Simulation summary

PET-OMat-S+D3(BJ) (machine-learned potential) predicts that Cu₃TaTe₃Se (space group R3m, #160) has an arithmetic mean of the Voigt and Reuss shear moduli of 23.73 GPa, a Young's modulus (Voigt–Reuss–Hill average) of 58.13 GPa, a highest Γ-point phonon frequency of the simulation cell of 256.2 1/cm and a mixing enthalpy with respect to P4̄3m Cu₃TaTe₄ and P4̄3m Cu₃TaSe₄ of 0.149 meV/atom.
r²SCAN+D4 gives ordered Cd₀.₂₅Mg₀.₂₅Hg₀.₅S₀.₂₅Te₀.₇₅ (space group Pm, #6) an arithmetic mean of the Voigt and Reuss shear moduli of 13.69 GPa, a Young's modulus (Voigt–Reuss–Hill average) of 37.19 GPa, a highest Γ-point phonon frequency of the simulation cell of 337.4 1/cm, a mixing enthalpy with respect to Pmm2 CdHg₃STe₃ and Pmm2 CdMg₃STe₃ of 13.36 meV/atom, a Poisson's ratio (Voigt–Reuss–Hill average) of 0.358 and a polycrystalline P-wave velocity of 3.165 km s⁻¹.
Stillinger-Weber (force field) gives ordered Cd₀.₂₅Hg₀.₂₅Zn₀.₅S (space group P3m1, #156) an arithmetic mean of the Voigt and Reuss shear moduli of 33.24 GPa, a Young's modulus (Voigt–Reuss–Hill average) of 87.95 GPa, an elastic stiffness c11 of 134.2 GPa, an elastic stiffness c12 of 59.75 GPa, an elastic stiffness c13 of 56.56 GPa and an elastic stiffness c33 of 131.9 GPa.
PET-MAD-S 1.6 (machine-learned potential) gives ordered Ta₀.₇₅Nb₀.₂₅SiC₂ (space group P3m1, #156) an arithmetic mean of the Voigt and Reuss shear moduli of 112.2 GPa, a Young's modulus (Voigt–Reuss–Hill average) of 285.7 GPa, an elastic stiffness c11 of 370.1 GPa, an elastic stiffness c12 of 102.8 GPa, an elastic stiffness c13 of 130.2 GPa and an elastic stiffness c33 of 429.1 GPa.
PET-MAD-S 1.6 (machine-learned potential) predicts that Ga4AlP5 (space group Imm2) has an arithmetic mean of the Voigt and Reuss shear moduli of 48.81 GPa, a Young's modulus (Voigt–Reuss–Hill average) of 121.3 GPa, a Poisson's ratio (Voigt–Reuss–Hill average) of 0.243, a HV (empirical estimate) of 7.371 GPa, a polycrystalline P-wave velocity of 6.172 km s⁻¹ and an aggregate shear-wave velocity VS of 3.598 km s⁻¹.
PET-OMat-S (machine-learned potential) predicts that ordered AlAs₀.₇₅P₀.₂₅ (space group P4̄3m, #215) has an arithmetic mean of the Voigt and Reuss shear moduli of 41.04 GPa, a Young's modulus (Voigt–Reuss–Hill average) of 103.2 GPa, a highest Γ-point phonon frequency of the simulation cell of 385.3 1/cm, a mixing enthalpy with respect to F4̄3m AlP and F4̄3m AlAs of 5.017 meV/atom, a Poisson's ratio (Voigt–Reuss–Hill average) of 0.257 and a HV (empirical estimate) of 6.198 GPa.
PET-MAD-S 1.6 (machine-learned potential) gives ordered InTe₀.₅Se₀.₅ (space group P4/mmm, #123) an arithmetic mean of the Voigt and Reuss shear moduli of 19.52 GPa, a Young's modulus (Voigt–Reuss–Hill average) of 51.25 GPa, a mixing enthalpy with respect to Fm3̄m InTe and Fm3̄m InSe of 24.23 meV/atom, a Poisson's ratio (Voigt–Reuss–Hill average) of 0.313, a polycrystalline P-wave velocity of 3.311 km s⁻¹ and an aggregate shear-wave velocity VS of 1.727 km s⁻¹.
MACE-MPA-0 (machine-learned potential) gives Ga₄ScAlN₆ (space group Cm, #8) an arithmetic mean of the Voigt and Reuss shear moduli of 84.99 GPa, a Young's modulus (Voigt–Reuss–Hill average) of 215.7 GPa, a highest Γ-point phonon frequency of the simulation cell of 693.9 1/cm, a mixing enthalpy with respect to Cm Ga₂AlN₃ and Cm Ga₂ScN₃ of 6.211 meV/atom, a Poisson's ratio (Voigt–Reuss–Hill average) of 0.269 and a polycrystalline P-wave velocity of 7.304 km s⁻¹.
DFT (PBE) predicts that Hg4ZnTe5 (space group I-4m2) (remark: doubtful) has an arithmetic mean of the Voigt and Reuss shear moduli of 13.69 GPa, a Young's modulus (Voigt–Reuss–Hill average) of 36.42 GPa, an elastic stiffness c11 of 57.33 GPa, an elastic stiffness c12 of 19.82 GPa, an elastic stiffness c13 of 29.93 GPa and an elastic stiffness c33 of 46.98 GPa.
PET-OMAD-S (machine-learned potential) predicts that In₂PN (space group P4̄m2, #115) has an arithmetic mean of the Voigt and Reuss shear moduli of 39.76 GPa, a Young's modulus (Voigt–Reuss–Hill average) of 104.1 GPa, a mixing enthalpy with respect to F4̄3m InP and F4̄3m InN of 132.9 meV/atom, a Poisson's ratio (Voigt–Reuss–Hill average) of 0.310, a polycrystalline P-wave velocity of 5.033 km s⁻¹ and an aggregate shear-wave velocity VS of 2.643 km s⁻¹.
GFN1-xTB (tight binding) gives In4GaAlN6 (space group Cm) an arithmetic mean of the Voigt and Reuss shear moduli of 34.56 GPa, a Young's modulus (Voigt–Reuss–Hill average) of 91.04 GPa, a highest Γ-point phonon frequency of the simulation cell of 493.6 1/cm, a mixing enthalpy with respect to P31m Ga₅AlN₆ and P31m In₅AlN₆ of -42.26 meV/atom, a Poisson's ratio (Voigt–Reuss–Hill average) of 0.317 and a HV (empirical estimate) of 5.218 GPa.
MACE-MPA-0 (machine-learned potential) predicts that Sc₂Al₃InN₆ (space group P1, #1) has an arithmetic mean of the Voigt and Reuss shear moduli of 63.89 GPa, a Young's modulus (Voigt–Reuss–Hill average) of 167.3 GPa, a highest Γ-point phonon frequency of the simulation cell of 656.5 1/cm, a mixing enthalpy with respect to Cc ScIn₂N₃ and Cc ScAl₂N₃ of 27.67 meV/atom, a Poisson's ratio (Voigt–Reuss–Hill average) of 0.309 and a polycrystalline P-wave velocity of 7.543 km s⁻¹.
PET-OMat-S+D3(BJ) (machine-learned potential) gives Bi4AsTe3SeBr (space group Cm) an arithmetic mean of the Voigt and Reuss shear moduli of 16.03 GPa, a Young's modulus (Voigt–Reuss–Hill average) of 41.55 GPa, a highest Γ-point phonon frequency of the simulation cell of 164.3 1/cm and a mixing enthalpy with respect to C2/m Bi₄AsTe₄Br and C2/m Bi₄AsSe₄Br of 4.519 meV/atom.
PET-OMAD-S (machine-learned potential) gives ordered CuAl₀.₅In₀.₅Se₂ (space group I4̄, #82) an arithmetic mean of the Voigt and Reuss shear moduli of 22.77 GPa, a Young's modulus (Voigt–Reuss–Hill average) of 61.13 GPa, a mixing enthalpy with respect to I4̄2d CuInSe₂ and I4̄2d CuAlSe₂ of 3.400 meV/atom, a Poisson's ratio (Voigt–Reuss–Hill average) of 0.342, a polycrystalline P-wave velocity of 4.210 km s⁻¹ and an aggregate shear-wave velocity VS of 2.062 km s⁻¹.
PET-OMAD-S+D3(BJ) (machine-learned potential) predicts that ordered AlSe₀.₅S₀.₅ (space group P6₃mc, #186) has an arithmetic mean of the Voigt and Reuss shear moduli of 21.97 GPa, a Young's modulus (Voigt–Reuss–Hill average) of 55.15 GPa, an elastic stiffness c11 of 100.9 GPa, an elastic stiffness c12 of 31.18 GPa, an elastic stiffness c13 of 14.75 GPa and an elastic stiffness c33 of 45.88 GPa.
MACE-MPA-0 (machine-learned potential) predicts that ordered LiTa₀.₅Nb₀.₅O₃ (space group R3̄, #148) has an arithmetic mean of the Voigt and Reuss shear moduli of 95.42 GPa, a Young's modulus (Voigt–Reuss–Hill average) of 233.7 GPa, an elastic stiffness c11 of 266.2 GPa, an elastic stiffness c12 of 56.10 GPa, an elastic stiffness c13 of 94.56 GPa and an elastic stiffness c33 of 250.2 GPa.